Relaxed structures from a DFT study of Mg on Hf's site next to a vacancy of O in HfO2 (P21/c)

They can include metastable forms and reference structures, such as a clean host or a free molecule. Learned potentials proposed many of the starting structures, and made any amorphous part.

A periodic cell (Hf47MgO95, charge -2), relaxed in HSE06:
143
Lattice="-4.2489 10.3633 -5.2169 4.2489 10.3633 5.2169 11.0918 -5.1816 -5.2374" pbc="T T T"
Hf 7.792 5.365 -8.898
O 6.181 6.517 -7.949
O 6.644 3.847 -7.726
O 6.656 9.029 -7.735
O 8.467 0.848 -7.027
O 3.366 6.057 -7.04
O 8.486 6.056 -7.036
O 8.479 11.241 -7.044
Hf 5.076 4.975 -6.76
Hf 5.082 10.135 -6.76
Hf 7.319 2.375 -6.33
Hf 2.153 7.57 -6.281
Hf 7.306 7.552 -6.325
O 9.028 -1.723 -6.042
O 3.909 3.462 -6.031
O 9.029 3.456 -6.037
O 3.927 8.629 -6.038
O 9.022 8.649 -6.04
O -1.232 8.688 -6.018
O 10.839 -3.904 -5.383
O 5.743 1.255 -5.351
O 0.666 6.389 -5.351
O 10.855 6.446 -5.353
O 10.808 11.628 -5.358
O 10.84 1.26 -5.335
O 5.747 6.434 -5.342
O 0.603 11.63 -5.338
O 5.737 11.613 -5.345
O 1.176 9.124 -5.163
O 6.219 3.926 -5.116
O 6.228 9.107 -5.119
O 8.046 1.725 -4.43
O 2.958 6.893 -4.424
O 8.05 6.903 -4.428
O -2.178 12.066 -4.422
O 2.922 12.061 -4.43
O 8.043 12.088 -4.427
Hf 9.78 -2.385 -4.163
Mg -0.511 7.933 -4.161
Hf 9.778 7.984 -4.159
Hf 9.776 13.171 -4.152
Hf 4.65 2.811 -4.139
Hf 9.772 2.806 -4.145
Hf 4.65 7.99 -4.147
Hf -0.461 13.167 -4.134
Hf 4.627 13.158 -4.141
Hf 6.87 0.216 -3.709
Hf 11.989 0.221 -3.718
Hf 1.727 5.432 -3.7
Hf 6.875 5.397 -3.707
Hf 11.981 5.39 -3.726
Hf 1.699 10.518 -3.714
Hf 6.874 10.579 -3.707
Hf 12.007 10.605 -3.73
Hf 6.87 15.765 -3.697
O 8.595 -0.873 -3.434
O 3.469 4.303 -3.415
O 8.591 4.311 -3.422
O 3.476 9.488 -3.422
O 8.592 9.494 -3.433
O 3.474 14.668 -3.423
O 8.582 14.668 -3.423
O 5.318 1.342 -2.736
O 10.42 1.336 -2.734
O 0.215 6.49 -2.684
O 5.318 6.52 -2.734
O 10.417 6.503 -2.744
O 0.195 11.72 -2.724
O 5.309 11.699 -2.734
O 10.418 11.698 -2.741
O 5.3 16.88 -2.74
O 5.785 -1.339 -2.529
O 0.676 3.829 -2.502
O 10.894 3.845 -2.497
O 5.789 3.851 -2.504
O 5.789 9.032 -2.507
O 10.887 9.008 -2.513
O 0.686 9.075 -2.461
O 0.676 14.217 -2.5
O 5.784 14.21 -2.499
O 2.509 0.889 -1.827
O 7.621 0.867 -1.824
O 2.533 6.081 -1.822
O 7.62 6.053 -1.816
O 12.73 6.05 -1.836
O 2.511 11.242 -1.818
O 7.62 11.233 -1.823
O 2.514 16.416 -1.821
Hf -0.905 10.119 -1.576
Hf 4.212 -0.254 -1.491
Hf -0.874 4.989 -1.541
Hf 4.209 4.965 -1.538
Hf 9.333 4.963 -1.531
Hf 4.202 10.144 -1.537
Hf 9.343 10.145 -1.546
Hf -0.885 15.339 -1.523
Hf 4.23 15.332 -1.514
Hf 1.324 2.366 -1.095
Hf 6.431 2.36 -1.091
Hf 11.552 2.375 -1.094
Hf 1.298 7.567 -1.119
Hf 6.438 7.558 -1.095
Hf 11.568 7.556 -1.108
Hf 1.326 12.726 -1.097
Hf 6.438 12.736 -1.092
Hf 1.38 17.929 -1.041
O 3.034 3.474 -0.798
O 8.152 3.455 -0.817
O 13.263 3.474 -0.812
O 3.047 8.642 -0.807
O 8.158 8.647 -0.818
O 3.043 13.826 -0.804
O 4.881 6.434 -0.123
O 9.993 6.438 -0.131
O 4.879 11.607 -0.124
O 0.247 3.936 0.108
O 5.353 3.922 0.108
O 10.455 3.922 0.108
O 0.252 9.077 0.145
O 5.358 9.096 0.108
O 10.471 9.107 0.092
O 0.244 14.298 0.105
O 5.357 14.26 0.116
O 0.243 19.481 0.128
O 2.076 6.888 0.789
O 7.19 6.898 0.786
O 12.303 6.896 0.783
O 2.076 12.067 0.792
O 7.193 12.07 0.784
O 2.025 17.256 0.801
Hf 3.783 7.982 1.083
Hf 8.905 7.992 1.073
Hf 3.788 13.166 1.081
Hf 6.008 5.4 1.52
Hf 6.014 10.569 1.521
O 2.606 4.304 1.809
O 2.605 9.481 1.808
O 7.726 9.485 1.797
O 2.613 14.662 1.805
O 4.444 6.51 2.486
O 4.44 11.687 2.479
O 4.914 9.033 2.72
Hf 3.364 10.147 3.694

A periodic cell (Hf47MgO95, charge -1, net moment 1 μB), relaxed in HSE06:
143
Lattice="-4.2489 10.3633 -5.2169 4.2489 10.3633 5.2169 11.0918 -5.1816 -5.2374" pbc="T T T"
Mg 7.858 5.439 -8.973
O 6.138 6.458 -7.925
O 6.666 9.003 -7.74
O 8.481 0.847 -7.028
O 3.341 6.032 -7.017
O 8.484 6.048 -6.999
O 8.472 11.229 -7.044
Hf 5.072 5.018 -6.75
Hf 5.089 10.12 -6.765
Hf 7.321 7.508 -6.353
Hf 7.321 2.329 -6.265
Hf 2.176 7.557 -6.297
O 9.011 -1.716 -6.026
O 9.001 3.446 -6.032
O 3.908 3.464 -6.029
O -1.204 8.643 -6.024
O 3.905 8.629 -6.03
O 9.028 8.643 -6.046
O 10.798 -3.861 -5.422
O 10.848 1.261 -5.352
O 5.725 11.619 -5.354
O 5.738 1.235 -5.334
O 0.633 6.423 -5.341
O 5.733 6.446 -5.316
O 10.859 6.448 -5.347
O 0.633 11.617 -5.344
O 10.84 11.603 -5.348
O 6.241 3.934 -5.185
O 1.107 9.106 -5.112
O 6.21 9.114 -5.12
O 8.033 12.078 -4.457
O 8.047 1.702 -4.417
O 2.932 6.908 -4.414
O 8.04 6.923 -4.412
O -2.172 12.134 -4.448
O 2.935 12.088 -4.429
Hf 4.651 2.81 -4.159
Hf 9.777 2.812 -4.153
Hf 9.767 7.991 -4.161
Hf -0.497 13.153 -4.157
Hf 9.745 13.17 -4.211
Hf 9.815 -2.451 -4.143
Hf -0.479 8.016 -4.114
Hf 4.656 7.993 -4.142
Hf 4.647 13.169 -4.148
Hf 6.881 0.181 -3.686
Hf 11.988 0.211 -3.722
Hf 1.751 5.399 -3.696
Hf 6.878 5.406 -3.713
Hf 11.99 5.403 -3.72
Hf 1.754 10.58 -3.697
Hf 6.864 10.577 -3.721
Hf 11.995 10.586 -3.708
Hf 6.879 15.751 -3.706
O 8.595 -0.904 -3.42
O 3.485 4.32 -3.434
O 8.588 4.314 -3.436
O -1.619 9.458 -3.389
O 3.486 9.505 -3.423
O 8.606 9.522 -3.436
O 3.475 14.677 -3.424
O 8.65 14.673 -3.404
O 5.312 1.334 -2.733
O 10.414 1.326 -2.746
O 0.189 6.519 -2.719
O 5.311 6.524 -2.724
O 10.416 6.528 -2.739
O 0.201 11.702 -2.727
O 5.311 11.701 -2.74
O 10.468 11.823 -2.728
O 5.312 16.875 -2.74
O 5.782 -1.341 -2.501
O 0.671 3.848 -2.503
O 5.797 3.847 -2.537
O 10.887 3.845 -2.521
O 0.714 9.032 -2.498
O 5.793 9.033 -2.503
O 10.89 9.055 -2.505
O 0.676 14.219 -2.494
O 5.788 14.211 -2.51
O 2.512 0.869 -1.829
O 7.618 0.854 -1.812
O 2.505 6.057 -1.811
O 7.615 6.052 -1.82
O 12.715 6.051 -1.827
O 2.514 11.246 -1.816
O 7.621 11.243 -1.829
O 2.499 16.428 -1.814
Hf -0.943 10.152 -1.564
Hf 4.213 -0.215 -1.528
Hf -0.886 4.948 -1.512
Hf 4.224 4.967 -1.537
Hf 9.334 4.972 -1.542
Hf 9.318 10.142 -1.534
Hf 4.219 10.151 -1.532
Hf -0.895 15.325 -1.528
Hf 4.208 15.333 -1.531
Hf 1.332 2.354 -1.064
Hf 6.438 2.375 -1.101
Hf 11.535 2.365 -1.121
Hf 1.323 7.566 -1.093
Hf 6.43 7.553 -1.091
Hf 11.564 7.562 -1.095
Hf 1.319 12.738 -1.091
Hf 6.444 12.746 -1.098
Hf 1.312 17.945 -1.062
O 3.059 3.474 -0.836
O 8.166 3.459 -0.826
O 13.235 3.472 -0.849
O 3.05 8.647 -0.807
O 8.156 8.647 -0.82
O 3.045 13.828 -0.806
O 4.868 6.44 -0.115
O 9.986 6.43 -0.124
O 4.884 11.619 -0.13
O 0.243 3.939 0.111
O 5.369 3.929 0.087
O 10.473 3.924 0.101
O 0.23 9.106 0.112
O 5.356 9.103 0.112
O 10.459 9.093 0.107
O 0.249 14.29 0.119
O 5.357 14.282 0.106
O 0.196 19.456 0.158
O 2.061 6.915 0.804
O 7.184 6.894 0.785
O 12.293 6.886 0.794
O 2.078 12.08 0.795
O 7.193 12.08 0.789
O 2.075 17.247 0.797
Hf 3.777 7.999 1.094
Hf 8.898 7.978 1.077
Hf 3.793 13.168 1.084
Hf 5.994 5.395 1.522
Hf 6.007 10.579 1.516
O 2.629 4.342 1.79
O 2.615 9.504 1.804
O 7.728 9.484 1.794
O 2.607 14.666 1.809
O 4.438 6.532 2.5
O 4.449 11.689 2.469
O 4.922 9.043 2.735
Hf 3.367 10.169 3.729
